Calculated properties

- Ti2NbZn in I4/mmm, (100) surface, 3.9 Å film: HSE06 hybrid DFT (remark: doubtful: it includes the strain energy of another functional's geometry) E$_{surf}$ 1.83 J/m^2
- Zr$_{5}$Fe$_{4}$Co(110) in P4/mmm, 8.9-Å-thick slab: r2SCAN meta-GGA (remark: doubtful) E$_{surf}$ 1.88 J/m^2